Calculated properties

r2SCAN with spin–orbit coupling run on Sn3As4 in P-43m, no. 215, hole-type charge carriers (remark: The undoped crystal's own electrons and holes change the coefficient by 10 μV/K or more up to 10¹⁹ per cm³ at 900 K, and the second set's often at heavier doping and lower temperature too. Those values hang on the gap, and on giving electrons and holes the same relaxation time. r2SCAN usually makes a gap too narrow. HSE06 gives these bands a gap of 1.09 eV) finished: Seebeck coefficient at 300 K (doping 1e+18 per cm³) = 642 μV/K, Seebeck coefficient at 300 K (doping 1e+19 per cm³) = 444 μV/K, Seebeck coefficient at 300 K (doping 1e+20 per cm³) = 248 μV/K, Seebeck coefficient at 300 K (doping 1e+21 per cm³) = 69 μV/K
r²SCAN run on Mg2AlSbO6 in R3, no. 146 finished: largest longitudinal e = 0.66 C/m², largest longitudinal d = 2.5 pC/N, largest shear d = 3.0 pC/N, size of hydrostatic d = 0.8 pC/N, largest longitudinal g = 22.9 mV m/N, largest thickness coupling k2 = 1.2 %